DFT results

| compound | system | method | remark | log10 of the upper-bound first-order rate constant (s⁻¹) at 300 °C under 100 Pa of N₂ |
|---|---|---|---|---|
| gas-phase reaction Al(Me-amd)(CH3)2 → Al(CH3)2 + Me-amd | Me-amd: N,N'-dimethylacetamidinate | a collision-limit estimate on r2SCAN-D4//PBE0-D3(BJ) with Lindemann falloff | not checked against measurements | -23.4 |
| gas-phase reaction SiI4 → SiI3 + I | - | a collision-limit estimate on PBE0-D3(BJ) with Lindemann falloff | not checked against measurements | -8.4 |
| gas-phase reaction Rh(acac)3 → Rh(acac)2(CH3) + CH3C(O)CHCO | acac: acetylacetonate | transition-state theory on ωB97M(2)//PBE0-D3(BJ) with Lindemann falloff | the same calculation in ωB97M-V missed its lab check on main-group rates; a bond opens before this saddle, over an unknown barrier | -7.8 |
| gas-phase reaction Si(CH3)3(OH) → Si(CH2)(CH3)2(OH) + H | - | a collision-limit estimate on ωB97M(2)//PBE0-D3(BJ) with Lindemann falloff | not checked against measurements | -21.5 |
| gas-phase reaction Ir(MeCp)(chd) → IrH(chd) + cyclo[C(CH2)CHCHCHCH] | chd: 1,3-cyclohexadiene | transition-state theory on PBE0-D3(BJ) with Lindemann falloff | the same calculation in ωB97M-V missed its lab check on main-group rates; the saddle lies below the separated products; a bond opens before this saddle, over an unknown barrier | -14.9 |
| gas-phase reaction AlH2(iPr-amd) → AlH2(CH3) + CH3CH(CH3)NCNCH(CH3)CH3 | iPr-amd: N,N'-diisopropylacetamidinate | transition-state theory on r2SCAN-D4//PBE0-D3(BJ) with Lindemann falloff | the same calculation in ωB97M-V missed its lab check on main-group rates; the saddle lies below the separated products; a bond opens before this saddle, over an unknown barrier | -7.5 |
| gas-phase reaction Co(EtCp)2 → Co + [CH3][CH2][C]1[CH][CH][CH]([CH]2[CH][CH][CH][C]2[CH2][CH3])[CH]1 | - | transition-state theory on r2SCAN-D4//PBE0-D3(BJ) with Lindemann falloff | the same calculation in ωB97M-V missed its lab check on main-group rates; the saddle lies below the separated products; a ground state's spin is unsure; a bond opens before this saddle, over an unknown barrier; the products need a change of spin | -26.2 |
| gas-phase reaction WOCl2 → WOCl + Cl | - | a collision-limit estimate on PBE0-D3(BJ) with Lindemann falloff | not checked against measurements; a ground state's spin is unsure | -27.1 |
| gas-phase reaction SiI(CH3)3 → SiI(CH3)2 + CH3 | - | a collision-limit estimate on r2SCAN-D4//PBE0-D3(BJ) with Lindemann falloff | not checked against measurements | -12.7 |
| gas-phase reaction Al(N(CH3)2)2(Me-amd) → Al(N(CH3)2)(Me-amd) + N(CH3)2 | Me-amd: N,N'-dimethylacetamidinate | a collision-limit estimate on CCSD(T)//PBE0-D3(BJ) with Lindemann falloff | not checked against measurements | -15.7 |
| the gas-phase reaction HCOOH → HCO + OH | - | a collision-limit estimate on CCSD(T)//PBE0-D3(BJ) with Lindemann falloff | not checked against measurements | -26.8 |
| gas-phase reaction Ir(hfac)(CO)2 → Ir(CF3)(CO)2 + CF3C(O)CHCO | hfac: hexafluoroacetylacetonate | transition-state theory on ωB97M(2)//PBE0-D3(BJ) with Lindemann falloff | the same calculation in ωB97M-V missed its lab check on main-group rates; the saddle lies below the separated products; a bond opens before this saddle, over an unknown barrier | -9.7 |